formula; space group; case; method; remark; result
La₅Zn₃P₃O₅Br₂; P4/nmm; -; r²SCAN+rVV10; -; computed band gap 0.89 eV
CsNO₃; Pnma; (1 1 1) face; r²SCAN+rVV10; perhaps lowered by a distortion; surface energy 0.35 J/m2
Hf₉N₈Te₈; Pmm2; -; DFT-r2SCAN; -; net moment 0.00 μB/atom
α-SnO; -; -; r²SCAN+rVV10; -; net moment 0.00 μB/atom